Computed values

Task: estimate the GGA-PBEsol result for the band of the twist of CH2 bonded to C and N (mixed with the umbrella of CH3 bonded to C; the higher in wavenumber of 2 such; one mode per cell) at the reacting site after the step O-H* + SiMe3(NEt2) → O-SiMe2(NEt2)* + CH4 on a-SiO2 surface at a coverage of 4.1 OH/nm² (cell covering 1.5 square nanometres) (remark: not checked against measurements; one small patch, and a learned potential made the glass; the product may have lower forms; rough, from few k-points).
Answer: sum of the two in-plane components of the infrared intensity per cell 0.1 km/mol

Task: estimate the GGA-PBEsol result for the band of the rock of CH3 bonded to Si (mixed with the rock of CH3 bonded to Mo and Si; the higher in wavenumber of 2 such; one mode per cell) at the reacting site before the step Cl* + SiMe3* → SiMe3Cl (earlier: SiMe3Cl dissociates at its bond to Cl) on clean (110) surface of molybdenum (cell covering 1.1 square nanometres) (remark: not checked against measurements).
Answer: absolute IR intensity A per cell (E-field perpendicular to the surface) 0.0 km/mol

Task: estimate the rev-vdW-DF2 result for the band of the symmetric Si-Cl stretch of Cl bonded to Si (mixed with the Si-Si stretch of Si bonded to three Cl and Si; the highest in wavenumber of 3 such; one mode per cell) at the reacting site before the step O-H* + O-Si(SiCl3)Cl2* → (O)2Si(SiCl3)Cl* + HCl (earlier: Si2Cl6 binds at O-H and loses Cl as HCl; SiCl3 = trichlorosilyl) on a-InGaZnO4 surface at a coverage of 6.9 OH/nm² (cell covering 1.2 square nanometres) (remark: not checked against measurements; one small patch, and a learned potential made the glass).
Answer: absolute IR intensity A per cell (E-field perpendicular to the surface) 3.7 km/mol

Q: What does GGA-PBEsol give for the band of the bend of OH bonded to two Zr (the higher in wavenumber of 2 such; one mode per cell) at the reacting site before the step O-H* + O-HfCl3* → (O)2HfCl2* + HCl (earlier: HfCl4 binds at O-H and loses Cl as HCl) on (-111) facet of monoclinic ZrO2 hydroxylated to 4.5 bridging OH sites per nm² (cell covering 1.3 square nanometres) (remark: not checked against measurements; rough, from few k-points)?
A: The sum of the two in-plane components of the infrared intensity per cell is 85 km/mol.

Q: What does r2SCAN+rVV10 give for the band of the bend of OH bonded to two Hf (the 3rd highest in wavenumber of 4 such; 4 modes per cell) at the reacting site after the step O-H* + HfCl4 → O-HfCl3* + HCl on (001) facet of monoclinic HfO2 hydroxylated to 7.6 bridging OH sites per nm² (cell covering 1.1 square nanometres) (remark: not checked against measurements; the product may have lower forms)?
A: The absolute IR intensity A per cell (E-field perpendicular to the surface) is 13 km/mol.

Task: estimate the r2SCAN+rVV10 result for the band of the torsion of CH3 bonded to C (mixed with the rock of CH3 bonded to C; skeletal bend at Ru bonded to six C and N; one mode per cell) at the reacting site after the step Ru(dmbd)(CO)3 → Ru(dmbd)(CO)2* + CO (dmbd = 2,3-dimethylbutadiene) on β-Si3N4(0001) with NH2 and NH coverages of 6.0 and 6.0 nm⁻² (cell covering 1.5 square nanometres) (remark: not checked against measurements; the product may have lower forms).
Answer: absolute IR intensity A per cell (E-field perpendicular to the surface) 0.1 km/mol

Q: What does GGA-PBEsol give for the band of the symmetric C-H stretch of CH3 bonded to Si (3 modes per cell) at the reacting site after the step O-H* + SiMe3(NMe2) → O-SiMe3* + HNMe2 on Si(111) slab bearing a single chemisorbed OH on every top-layer atom (cell covering 1.2 square nanometres) (remark: not checked against measurements; an idealized termination; the product may have lower forms; rough, from few k-points)?
A: The sum of the two in-plane components of the infrared intensity per cell is 32 km/mol.

Task: estimate the GGA-PBEsol result for the band of the N-H stretch of weakly hydrogen-bonded NH bonded to Al and Hf (one mode per cell) at the reacting site after the step N-H* + Hf(NEtMe)4 → N-Hf(NEtMe)3* + HNEtMe on NH2/H-terminated AlN(10-10) (one NH2 on each surface Al, one H on each surface N) (cell covering 0.9 square nanometres) (remark: not checked against measurements; the product may have lower forms).
Answer: absolute IR intensity A per cell (E-field perpendicular to the surface) 0.3 km/mol